Simulation summary

Si5GeSb8 (Pm), +2% uniaxial strain along [100] by DFT (PBEsol) → longest Sb–X distance (X = first-shell neighbor) 2.728 Å, average lateral strain -0.542 %
beta-antimony telluride, pressurized to 2 GPa by PBE+D3(BJ) → longest Sb–X distance (X = first-shell neighbor) 3.222 Å, volumetric strain -5.149 %
ordered AlAs0.875Sb0.125 (Pm), +1.2% uniaxial strain parallel to [010] by r2SCAN meta-GGA → longest Sb–X distance (X = first-shell neighbor) 2.639 Å, average lateral strain -0.283 %
Sb2S3 (antimony trisulfide) (C2/m), (001) plane strained biaxially by +1.5% by PBE+D3(BJ) → longest Sb–X distance (X = first-shell neighbor) 2.847 Å, lattice strain perpendicular to the (001) planes -1.762 %
CaHfAl5Sb5 (Cm), (010) plane strained biaxially by -0.5% by DFT (PBEsol) → longest Sb–X distance (X = first-shell neighbor) 3.586 Å, lattice strain perpendicular to the (010) planes 0.441 %
InGaPSb (Pmm2), +2.4% biaxial strain in the (100) plane by DFT (PBE) → longest Sb–X distance (X = first-shell neighbor) 2.828 Å, lattice strain perpendicular to the (100) planes -1.349 %
GaAl2AsSb2 (Imm2) by DFT (PBEsol) → longest Sb–X distance (X = first-shell neighbor) 2.671 Å
Sn5SbAs6 (Cm), -0.5% biaxial strain in the (100) plane by DFT (PBE) → longest Sb–X distance (X = first-shell neighbor) 2.801 Å, lattice strain perpendicular to the (100) planes 0.461 %
AgSb2Au (Cmmm), pressurized to 4.5 GPa by DFT-LDA → longest Sb–X distance (X = first-shell neighbor) 3.133 Å, volumetric strain -4.803 %
Ge2BiSb3Te8 (Cm), -3% uniaxial strain parallel to [010] by DFT (PBEsol) → longest Sb–X distance (X = first-shell neighbor) 3.259 Å, average lateral strain 0.991 %
BiSb (bismuth antimonide) (P2/c), (001) plane strained biaxially by +1% by DFT (PBEsol) → longest Sb–X distance (X = first-shell neighbor) 3.501 Å, lattice strain perpendicular to the (001) planes -0.088 %
Ga2AlSb3 (C2/m), (001) plane strained biaxially by -1% by r2SCAN meta-GGA → longest Sb–X distance (X = first-shell neighbor) 3.252 Å, lattice strain perpendicular to the (001) planes 0.835 %
ordered GaAs0.5Sb0.5 (Pmm2), (001) plane strained biaxially by +2% by DFT (PBE) → longest Sb–X distance (X = first-shell neighbor) 2.719 Å, lattice strain perpendicular to the (001) planes -1.806 %
Sb4Se3Te3 (Pmn21), +0.5% biaxial strain in the (010) plane by PBE+D3(BJ) → longest Sb–X distance (X = first-shell neighbor) 3.516 Å, lattice strain perpendicular to the (010) planes -0.483 %
In3GaAsSb3 (Pmm2), -0.8% uniaxial strain parallel to [010] by DFT (PBEsol) → longest Sb–X distance (X = first-shell neighbor) 2.797 Å, average lateral strain 0.234 %
BiSbO4 (bismuth antimonate) (Cmmm), +1.6% uniaxial strain parallel to [001] by DFT (PBE) → longest Sb–X distance (X = first-shell neighbor) 2.116 Å, average lateral strain -0.491 %
SbGaS2Te (Imm2), pressurized to 2 GPa by r2SCAN meta-GGA → longest Sb–X distance (X = first-shell neighbor) 2.824 Å, volumetric strain -8.528 %
SbSI (Pnma) by PBE+D3(BJ) → longest Sb–X distance (X = first-shell neighbor) 2.686 Å
Al4PSb3 (Pmm2), -1% biaxial strain in the (001) plane by DFT (PBEsol) → longest Sb–X distance (X = first-shell neighbor) 2.682 Å, lattice strain perpendicular to the (001) planes 1.019 %
In4Ga2As3Sb3 (Amm2), pressurized to 1.5 GPa by DFT (PBEsol) → longest Sb–X distance (X = first-shell neighbor) 3.035 Å, volumetric strain -2.879 %
TaSbO5 (Pm), (100) plane strained biaxially by -0.8% by DFT-LDA → longest Sb–X distance (X = first-shell neighbor) 2.078 Å, lattice strain perpendicular to the (100) planes 0.708 %
Sb4P3I3 (Pm), pressurized to 1 GPa by DFT (PBEsol) → longest Sb–X distance (X = first-shell neighbor) 3.298 Å, volumetric strain -4.102 %
Cu2Mn2AsSb (P21/m), -1.5% uniaxial strain parallel to [100] by DFT (PBE) → longest Sb–X distance (X = first-shell neighbor) 2.956 Å, average lateral strain 0.718 %
InGa2AlSb2As2 (Cm), at 1 GPa by DFT (PBE) → longest Sb–X distance (X = first-shell neighbor) 2.813 Å, volumetric strain -1.912 %
InGa2As2Sb (Imm2), (001) plane strained biaxially by +1% by DFT (PBEsol) → longest Sb–X distance (X = first-shell neighbor) 2.767 Å, lattice strain perpendicular to the (001) planes -0.977 %
InSb (indium antimonide) (Immm), (100) plane strained biaxially by -1.5% by DFT (PBEsol) → longest Sb–X distance (X = first-shell neighbor) 3.211 Å, lattice strain perpendicular to the (100) planes 1.309 %
In2AlAs2Sb (Imm2), (010) plane strained biaxially by +2.4% by DFT (PBEsol) → longest Sb–X distance (X = first-shell neighbor) 2.810 Å, lattice strain perpendicular to the (010) planes -1.547 %
Al4P2AsSb (Cm), -1.5% uniaxial strain parallel to [010] by DFT (PBE) → longest Sb–X distance (X = first-shell neighbor) 2.657 Å, average lateral strain 0.359 %
KSbO3 (Pnma), +2.4% biaxial strain in the (100) plane by DFT (PBEsol) → longest Sb–X distance (X = first-shell neighbor) 2.042 Å, lattice strain perpendicular to the (100) planes -1.199 %
Sb2WO6 (Aea2), +4.5% biaxial strain in the (010) plane by DFT (PBEsol) → longest Sb–X distance (X = first-shell neighbor) 2.743 Å, lattice strain perpendicular to the (010) planes -5.293 %
Sb2Se3 (antimony selenide) (Pnma), +3% uniaxial strain parallel to [010] by PBE+D3(BJ) → longest Sb–X distance (X = first-shell neighbor) 3.125 Å, average lateral strain -1.018 %
Al5PAs2Sb2 (Cm), +1.2% uniaxial strain parallel to [001] by DFT (PBE) → longest Sb–X distance (X = first-shell neighbor) 2.697 Å, average lateral strain -0.235 %